Zr3Nb2N5 [C2/m], Nb_{Zr}[0] defect (site 1 of 2), 30-atom cell, from the pure elements / r²SCAN / formation enthalpy 1.5 eV
Ge6SnSe8, neutral Sn-on-Se antisite (next to 2 Ge and 1 Sn) in a sheet, 30-atom cell, from the pure elements / PET-OMat-S+D3(BJ) (machine-learned potential) / formation enthalpy 1.4 eV
LuF3 [Pm-3m], neutral F interstitial, 32-atom cell, Lu-rich / GGA-PBEsol / formation enthalpy 5.9 eV
Ca2Rh3NiGa4 [P-4m2], Ga_{Rh}[0] defect (4-fold site), 30-atom cell, from the pure elements / rMS-RPBEl (remark: doubtful: it includes the strain energy of another functional's geometry) / formation enthalpy 1.2 eV
MnRh4CuGa2 [P4/mmm], Ga_{Mn}[0] defect, 32-atom cell, from the pure elements / r²SCAN (remark: not the ground state) / formation enthalpy -0.7 eV
ilmenite CdSnO3 [R-3], neutral C interstitial, 40-atom cell, from the pure elements / HSE (remark: doubtful: it includes the strain energy of another functional's geometry) / formation enthalpy 5.5 eV
Ca3Au2Zn9 [C2/m], V_{Zn}[0] defect (9-fold site), 28-atom cell, from the pure elements / MACE-MPA-0 (machine-learned potential) / formation enthalpy 0.7 eV
YSc4InN6 [P3m1], V_{N}[0] defect (site 6 of 6), 36-atom cell, from the pure elements / r2SCAN+D3(BJ)-ATM / formation enthalpy 2.3 eV
Sc4PtAu3 [Pmmm], Au_{Sc}[0] defect (next to 6 Au, 2 Pt and 6 Sc), 32-atom cell, from the pure elements / HSE (remark: doubtful: it includes the strain energy of another functional's geometry) / formation enthalpy 0.4 eV
RuCo2AlC [P4/mmm], Co_{Ru}[0] defect, 30-atom cell, from the pure elements / HSE (remark: doubtful: it includes the strain energy of another functional's geometry) / formation enthalpy 0.4 eV
Pt5NiGeSi2 [C2], Pt_{Ge}[0] defect, 36-atom cell, from the pure elements / r²SCAN (remark: doubtful) / formation enthalpy 1.8 eV
HfZrSbAs [P-6m2], V_{Hf}[0] defect, 32-atom cell, from the pure elements / PET-MAD-S 1.6 (machine-learned potential) / formation enthalpy 1.7 eV
La3RhAg2In3 [P31m], V_{Ag}[0] defect, 27-atom cell, from the pure elements / HSE (remark: doubtful: it includes the strain energy of another functional's geometry) / formation enthalpy 0.9 eV
Sn4S4Se3Te [Pm], Li_{i}[0] defect, 24-atom cell, from the pure elements / rev-vdW-DF2 (remark: doubtful: it includes the strain energy of another functional's geometry) / formation enthalpy -1.9 eV
Hf2TiInC [P4/mmm], neutral Ti-on-In antisite, 30-atom cell, from the pure elements / MACE-MPA-0 (machine-learned potential) / formation enthalpy 0.7 eV
YFe6Ga6 [Immm], Y_{Fe}[0] defect (site 1 of 2), 26-atom cell, from the pure elements / PET-OMat-S (machine-learned potential) / formation enthalpy 2.3 eV
La3YNi8 [Cm], neutral Ni vacancy (site 4 of 4), 36-atom cell, from the pure elements / BEEF-vdW (remark: doubtful: it includes the strain energy of another functional's geometry) / formation enthalpy 1.7 eV
Y6Si2AsTe3 [P-1], V_{Te}[0] defect (site 2 of 2), 36-atom cell, from the pure elements / r2SCAN+D3(BJ)+SOC (remark: doubtful: it includes the strain energy of another functional's geometry) / formation enthalpy 4.5 eV
FeOBr [P2/c], V_{Fe}[0] defect, 24-atom cell, from the pure elements / SOGGA (remark: doubtful: it includes the strain energy of another functional's geometry) / formation enthalpy 2.7 eV
LiZn2GaSe4 [I-42m], Ga_{Li}[0] defect, 40-atom cell, from the pure elements / GGA-PBEsol / formation enthalpy 3.1 eV
Cu7Sn [Fm-3m], neutral Cu vacancy (next to 10 Cu and 2 Sn), 32-atom cell, Sn-rich / r2SCAN+SOC (remark: doubtful: it includes the strain energy of another functional's geometry) / formation enthalpy 0.8 eV
Ta6W5Al [C2/m], V_{Ta}[0] defect (next to 1 Al, 6 Ta and 7 W), 24-atom cell, from the pure elements / r²SCAN / formation enthalpy 4.9 eV
La2Ir4GaSi3 [P-4m2], V_{Ir}[0] defect (site 2 of 3), 30-atom cell, from the pure elements / GGA-PBEsol / formation enthalpy 2.5 eV
Hf10In3Sb3 [P-62m], O_{i}[0] defect, 32-atom cell, from the pure elements / MACE-MPA-0 (machine-learned potential) / formation enthalpy -5.0 eV
CdHg3Zn4Te8 [Pmm2], V_{Zn}[0] defect (site 1 of 3), 32-atom cell, from the pure elements / HSE (remark: doubtful: it includes the strain energy of another functional's geometry) / formation enthalpy 3.0 eV
Ti2WAl [P4/mmm], neutral W-on-Ti antisite, 32-atom cell, from the pure elements / r2SCAN+SOC / formation enthalpy 0.5 eV
RbAu3Si [R3], Au_{Si}[0] defect, 35-atom cell, from the pure elements / r²SCAN / formation enthalpy 1.4 eV
TaWCr2 [Fm-3m], neutral Cr vacancy, 32-atom cell, from the pure elements / r2SCAN+rVV10 / formation enthalpy 2.7 eV
Pt12GaSn3 [P4/mmm], Sn_{Pt}[0] defect (site 2 of 5), 32-atom cell, from the pure elements / OFR2 (remark: doubtful: it includes the strain energy of another functional's geometry) / formation enthalpy 2.5 eV
Ti4N3 [Cmmm], Ti_{i}[0] defect, 28-atom cell, N-rich / r²SCAN (remark: doubtful) / formation enthalpy 10.4 eV
MgHgZnS3 [P3m1], V_{Zn}[0] defect (site 2 of 2), 48-atom cell, from the pure elements / DFT-LDA (remark: doubtful: it includes the strain energy of another functional's geometry) / formation enthalpy 3.9 eV
TaMnB4 [P6/mmm], B_{Mn}[0] defect, 48-atom cell, from the pure elements / PET-OMat-S (machine-learned potential) / formation enthalpy 3.6 eV